Calculated properties

We ran r2SCAN+rVV10 on rescaled rev-vdW-DF2 geometries on Sb in place of one Si atom 0.5 Å below the Si-terminated tetragonal WSi2(112) surface (remark: the same calculation in rev-vdW-DF2 missed its lab check on pure metals) and found that its substitutional impurity formation energy (μ_Sb set by gaseous SbH3 minus 3/2 H2, μ_Si by bulk solid Si) is -1.42 eV and its impurity segregation energy, E(this site) − E(same site type 4.4 Å deep) is -2.15 eV. We ran BEEF-vdW on rescaled rev-vdW-DF2 geometries on substitutional P at the Mo site 1.5 Å below the Si-terminated Mo3Si(110) surface (P relaxes off the site) (remark: the same calculation in rev-vdW-DF2 missed its lab check on pure metals) and found that its substitutional impurity formation energy (μ_P set by gaseous PH3 minus 3/2 H2, μ_Mo by bulk solid Mo) is 0.15 eV and its impurity segregation energy, E(this site) − E(same site type 4.1 Å deep) is -0.71 eV. We ran BEEF-vdW on rescaled rev-vdW-DF2 geometries on substitutional Cl at the Al site 4.9 Å below the Al/Sc-terminated Al3Sc(111) surface (remark: the same calculation in rev-vdW-DF2 missed its lab check on pure metals) and found that its ΔE for host + HCl(g) → host with Cl replacing one Al + ½ H2(g) + Al(s) is 1.84 eV. When Al_Ta in a-Ta2N (mean over sites) is calculated with r2SCAN (remark: not checked against measurements; a learned potential made the glass), the substitutional energy with respect to bulk aluminum and bulk tantalum is 0.54 eV. We ran r2SCAN+rVV10 on rescaled rev-vdW-DF2 geometries on substitutional Zn at a top-layer Si site of Ni/Si-terminated NiSi(111) (axes b < a < c) (remark: the same calculation in rev-vdW-DF2 missed its lab check on pure metals) and found that its substitution energy of Zn for Si relative to bulk Zn and bulk Si is 0.22 eV and its impurity segregation energy, E(this site) − E(same site type 4.9 Å deep) is -0.43 eV. We ran BEEF-vdW on rescaled rev-vdW-DF2 geometries on substitutional B (Ru site, 4.2 Å deep) in Ru/Si-terminated RuSi(110) (CsCl prototype) (B relaxes off the site) (remark: the same calculation in rev-vdW-DF2 missed its lab check on pure metals) and found that its substitutional impurity formation energy (μ_B set by gaseous BH3 minus 3/2 H2, μ_Ru by bulk solid Ru) is 3.06 eV. We ran rev-vdW-DF2 on magnesium incorporated substitutionally at one site in the highest atomic plane of the stepped molybdenum (321) surface (remark: this method missed its lab check on pure metals) and found that its substitution energy of Mg for Mo relative to bulk Mg and bulk Mo is -0.86 eV and its impurity segregation energy, E(this site) − E(same site type 4.0 Å deep) is -1.64 eV. We ran rev-vdW-DF2 on substitutional Pt at the Nb site 3.3 Å below the Si-terminated NbSi2(10-12) surface (remark: this method missed its lab check on pure metals) and found that its substitution energy of Pt for Nb relative to bulk Pt and bulk Nb is 1.10 eV and its impurity segregation energy, E(this site) − E(same site type 4.1 Å deep) is -0.38 eV. When a substitutional manganese impurity on a host site 4.6 Å below the stepped (211) face of iridium is calculated with r2SCAN+rVV10 on rescaled rev-vdW-DF2 geometries (remark: the same calculation in rev-vdW-DF2 missed its lab check on pure metals), the energy of substituting a free manganese atom for iridium, with the removed atom going to solid iridium is -4.28 eV. We ran PBEsol on r2SCAN geometries on Mo_Ti in a-Ti47N33O20 (mean over sites) (remark: not checked against measurements; a learned potential made the glass) and found that its substitutional energy with respect to bulk molybdenum and bulk titanium is 2.37 eV. We ran RPBE on rescaled rev-vdW-DF2 geometries on Si-substituted NiAl(110) (one Al replaced in the terminating Al/Ni plane) (remark: the same calculation in rev-vdW-DF2 missed its lab check on pure metals) and found that its substitution energy of Si for Al relative to bulk Si and bulk Al is 0.12 eV and its impurity segregation energy, E(this site) − E(same site type 4.2 Å deep) is -0.27 eV. We ran r2SCAN+rVV10 on rescaled rev-vdW-DF2 geometries on W in place of one Ru atom 1.3 Å below the Al-terminated RuAl(100) surface (remark: the same calculation in rev-vdW-DF2 missed its lab check on pure metals) and found that its substitution energy of W for Ru relative to bulk W and bulk Ru is 2.39 eV and its impurity segregation energy, E(this site) − E(same site type 4.3 Å deep) is 1.07 eV. We ran BEEF-vdW on rescaled rev-vdW-DF2 geometries on Ir in place of one Si atom 6.1 Å below the Si-terminated CoSi2(111) surface (remark: the same calculation in rev-vdW-DF2 missed its lab check on pure metals; the thin clean slab is slightly more stable with its upper planes slid) and found that its substitution energy of Ir for Si relative to bulk Ir and bulk Si is 0.36 eV. When the Ru_Ti defect 1.1 Å beneath the Si/Ti-terminated (0001) surface of Ti5Si3 is calculated with RPBE on rescaled rev-vdW-DF2 geometries (remark: the same calculation in rev-vdW-DF2 missed its lab check on pure metals), the substitution energy of Ru for Ti relative to bulk Ru and bulk Ti is -0.20 eV and the impurity segregation energy, E(this site) − E(same site type 3.8 Å deep) is -0.05 eV. When Ag in place of one Al atom in the top plane of the Al-terminated Al3Ta(110) surface is calculated with BEEF-vdW on rescaled rev-vdW-DF2 geometries (remark: the same calculation in rev-vdW-DF2 missed its lab check on pure metals), the substitution energy of Ag for Al relative to bulk Ag and bulk Al is 0.52 eV and the impurity segregation energy, E(this site) − E(same site type 5.3 Å deep) is -0.65 eV. When Sn in place of one Si atom 0.4 Å below the Si-terminated TaSi2(10-12) surface is calculated with BEEF-vdW on rescaled rev-vdW-DF2 geometries (remark: the same calculation in rev-vdW-DF2 missed its lab check on pure metals), the substitutional defect formation energy with chemical potentials from solid α-Sn and solid Si is -0.23 eV and the impurity segregation energy, E(this site) − E(same site type 4.2 Å deep) is -2.10 eV.